{"compound": "Ag7 Cu1", "space_group": "I4/mmm", "system": "neutral interstitial copper, calculated in a cell of 32 atoms", "method": "HSE12", "density of states within about 0.4 eV of the Fermi energy [states/eV per atom]": 0.227}